First-principles data

Q: What does PBEsol ΔSCF on r2SCAN+rVV10 geometries give for a C atom (in C4H11N2Sb; bonded to 3 H and N; C-N 1.45 Å) of the adsorbed product of the step O-Sb(NMe2)2* + H → O-Sb(NMe2)(NMeCH2)* + H2 (earlier: Sb(NMe2)3 binds at O-H and loses NMe2 as HNMe2) on α-cristobalite SiO2(101) with 4.9 single silanols per nm² (coverage 0.61 per nm²) (remark: its lab check passed, but had no case like this; the product may have lower forms; less sure, as electrons probably drifted into a level that the hole pulls down)?
A: The C 1s core ionization energy (relative to the vacuum level of the surface with no adsorbate, calibrated using one experimental peak) is 291.95 eV.

Task: estimate the r2SCAN+rVV10//rev-vdW-DF2 result for Si2H6* dissociation to 2 SiH3* on the Si termination of Mo3Si(110), precovered with 5.9 I per nm² (surface cell area 1.35 nm²) (remark: the same calculation in rev-vdW-DF2 missed its lab check on clean surfaces' barriers; the layer rearranges into a higher form than its reference, and a lower one may exist; it binds differently on the clean surface; the clean surface's value is doubtful).
Answer: ΔEa,app (covered − clean), with gas-phase reference states 3.42 eV

Task: estimate the LAK on r2SCAN geometries result for an O atom (bonded to 1 Ga and 3 Zn; 3.37 Å from the defect) at interstitial H (charge +1; as a hydroxyl; nearest metals Ga at 2.2 Å, Ga at 2.4 Å, Zn at 2.5 Å, Zn at 2.7 Å and Zn at 2.9 Å) in amorphous gallium-zinc oxide (1:2 Ga:Zn) (remark: such values missed their lab check; a learned potential made the glass).
Answer: nuclear quadrupole coupling constant C_Q of ¹⁷O -0.85 MHz

Q: What does r2SCAN+rVV10 on rev-vdW-DF2 geometries give for an ordered monolayer of the thiol C10H5F17S (R-SH → RS* + ½ H2, R = 1H,1H,2H,2H-perfluorodecyl) on clean θ-TaN(0001) (Ta-terminated) (remark: this kind of calculation missed its lab check)?
A: The grafting density giving the lowest per-molecule energy (of 2.69, 3.36 and 3.84) is 2.69 molecules/nm².

Q: What does r2SCAN+rVV10 give for Mg_5 supported on CH3-passivated Si(111), every top-layer Si atom capped by a single CH3 (lowest-energy geometry found, no chemical reaction with the support) (remark: this method missed its lab check; a larger cell may hold a lower, longer shape)?
A: The binding energy per atom relative to isolated adatoms (positive = bound) is 0.42 eV, the dissociation energy for loss of one atom as an isolated adatom is 0.46 eV, the ΔE per atom relative to bulk metal is 1.29 eV, the average energy per atom needed to remove all atoms of the cluster from the surface to vacuum as free atoms is 0.53 eV and the ΔE of fission into supported clusters of size 3 and 2 is 1.27 eV.

Q: What does DFT-r2SCAN give for an O atom (bonded to 1 In and 2 Ga; 2.60 Å from the defect) at an O vacancy with one H 2.1 Å away (charge -1; as H on metal; the missing O was bonded to 2 In and 1 Ga; the metals nearest to the vacant site are Ga at 1.6 Å, In at 2.0 Å, In at 2.2 Å, In at 3.7 Å and Ga at 3.7 Å) in amorphous indium-gallium oxide (1:1 In:Ga) (remark: such values missed their lab check; a learned potential made the glass; it may ionize in a larger cell; metals trap two of the electrons, and in HSE06 such forms are almost never as stable as charge +1)?
A: The nuclear quadrupole coupling constant C_Q of ¹⁷O is 5.68 MHz and the EFG asymmetry parameter η is 0.48.

Q: What does r2SCAN ΔSCF give for the O atom (of those within 4 Å) whose 1s level changes most at an O vacancy (charge +2) in amorphous In-Ga-Zn oxide (In:Ga:Zn = 2:1:3) (remark: not checked against measurements; a learned potential made the glass; without the cell's charged background, about 0.2 eV higher per unit of positive charge; some sites include a lasting rearrangement of the glass)?
A: The O 1s ⟨ΔEb⟩ over 30 sites (zero at the mean O binding energy of the film without defects) is 0.34 eV, the O 1s core-level binding energy shift relative to the O average in the defect-free film (minimum over 30 sites) is -0.58 eV, the maximum ΔEB(O 1s) over 30 sites, referenced to the mean for O in the defect-free film is 1.17 eV, the average O 1s BE shift for the 3 sites with 3 In and 1 Zn nearest neighbors (vs. the O mean in the defect-free film) is 0.25 eV, the ΔEB(O 1s) relative to the O average in the defect-free film (mean of the 5 sites coordinated to 1 In, 1 Ga and 2 Zn) is 0.58 eV and the average O 1s BE shift for the 7 sites with 1 In and 3 Zn nearest neighbors (vs. the O mean in the defect-free film) is 0.17 eV.

Task: estimate the PBEsol on HSE06 geometries result for a magnesium dopant on an aluminum site neighboring the hydrogen interstitial in wurtzite AlN (charge -1, spin 1/2, about Cs symmetry, nucleus: Al with 4 N at 1.87 to 1.92 Å and 1 H at 1.97 Å, 1.97 Å from the atom with the most spin, mean of 2 alike) (remark: this charge is never the stable one).
Answer: e²qQ/h of ²⁷Al -1.53 MHz and net unpaired spin inside the atomic Voronoi polyhedron 0.008 electrons

Task: estimate the rev-vdW-DF2 result for CHCCHCC(ads) on (Al,Co)-terminated CoAl(110) with I preadsorbed at 3.3 nm⁻² (surface cell area 0.91 nm²).
Answer: q_Bader(ads) -2.08 e, Δφ on adsorption -0.08 eV and ω_max of the adsorbate (harmonic) 3030 cm⁻¹

Task: estimate the r2SCAN ΔSCF result for an oxygen dopant on a sulfur site neighboring a titanium dopant on a molybdenum site in 2H-MoS2 (space group P6_3/mmc, #194) (2H polytype, at the measured lattice, charge -2, atom: Ti with 1 O at 2.02 Å and 5 S at 2.41 to 2.42 Å, part of the defect) (remark: such values missed their lab check, which had only other elements).
Answer: Ti 2p XPS chemical shift vs. Ti on the Mo site (q = -2) 0.22 eV, Ti 2p initial-state CLS vs. Ti_Mo (q = -2) 0.22 eV and final-state component of the Ti 2p CLS (vs. Ti_Mo with q = -2) 0.00 eV

Q: What does ωB97M-V/SMD//B3LYP-D4 give for the second transition state in the aqueous cleavage of the Si-Si bond of Si(OH)-Si at a corner of a ten-atom cage cut from silicon and capped with H, as on a (111) face (a cluster model of silicon) by OH⁻ (3 further explicit waters, etchant at 1 mol/L, associative path; at this point: Si-Si breaks and H transfer)?
A: The intrinsic atomic orbital partial charge on the central silicon atom is 1.10 e and the IAO partial charge of the leaving silicon atom is -0.08 e.

Task: estimate the rev-vdW-DF2 result for the Si/Ti-terminated C54-TiSi2(131) surface with one top-plane Si atom replaced by Ta (unit cell with a < b < c) (remark: this method missed its lab check on pure metals).
Answer: substitution energy of Ta for Si relative to bulk Ta and bulk Si 1.76 eV and energy change on moving the impurity to this site from an equivalent site 4.6 Å below the surface 0.23 eV

Task: estimate the HISS + transition-state theory with a kT/h prefactor result for a regular Al-O bond near the interface of amorphous Al2O3 on monolayer MoS2 (2.1 Å into the amorphous Al2O3 from interface 1, total charge 0, reaction: Al-O + H2 → Al-H + H-O) (remark: one path at one site in one model; may include a change elsewhere in the stack; not checked against measurements).
Answer: log10(k_forward [s⁻¹]), ZPE included, at 125 °C -9.3 and log10(k_forward [s⁻¹]), ZPE included, at 400 °C 0.0

Task: estimate the transition-state theory with Eckart tunneling on ωB97M-V//ωB97X-D3(BJ) result for the bimolecular gas-phase exchange WO2Cl2 + SiH2I2 → WO2ClI + SiH2ClI (remark: not checked against measurements).
Answer: log10 of the high-pressure-limit rate constant (cm³ molecule⁻¹ s⁻¹) at 100 °C -29.1, log10 of the high-pressure-limit rate constant (cm³ molecule⁻¹ s⁻¹) at 200 °C -26.2, log10 of the high-pressure-limit rate constant (cm³ molecule⁻¹ s⁻¹) at 300 °C -24.3 and log10 of the high-pressure-limit rate constant (cm³ molecule⁻¹ s⁻¹) at 400 °C -23.0

Q: What does HSE06 at r2SCAN's lattice give for a silicon dopant on a hafnium site neighboring an oxygen self-interstitial in HfZrO4 (space group Pc, #7) (polar orthorhombic phase, Hf and Zr in alternate (001) planes, charge -2, at a 3-fold site of O, C1 symmetry, local vibrational mode: the highest of 3 found about its light atoms, mainly a stretch of Si-O) (remark: its lab check passed, but had no case like this)?
A: The harmonic vibrational frequency is 870 cm⁻¹.

Task: estimate the ωB97M-V/C-PCM//B3LYP-D4 with no outer waters and a literature proton hydration energy result for the aqueous half-reaction [VF5(OH)]⁻ + e⁻ ⇌ [VF5(OH)]²⁻ (remark: the same calculation in ωB97M-V/SMD missed its lab check).
Answer: E°_red (vs. SHE) 1.67 V